{"formula": "a-HfO₂ (6.7 OH/nm²)", "case": "reaction [C2H4S2]H* + Hf(NMe2)4 → [C2H4S2]Hf(NMe2)3* + HNMe2 (Hf(NMe2)4 = tetrakis(dimethylamido)hafnium) at a full inhibitor layer of 1,2-ethanedithiol (bound by ethanedithiol + OH* → C2H5S2* + H2O; 3.3 per nm²), surface cell area 1.19 nm², p = 10 Pa", "xc": "transition-state theory on r2SCAN+rVV10", "remark": "not checked against measurements; one patch of a glass that a learned potential made; with estimated vibrations", "Arrhenius activation energy for reaction from the adsorbed state (250 °C) [eV]": 0.26, "log10 of the pre-exponential factor for the reaction from the adsorbed state in s⁻¹ at 250 °C": 13.1, "log10 of the forward rate constant from the adsorbed state (s⁻¹) at 250 °C": 10.6, "decadic logarithm of the reverse reaction rate constant, k in s⁻¹, at 250 °C": 7.9, "log10 of the reactive sticking probability at 250 °C": -2.2}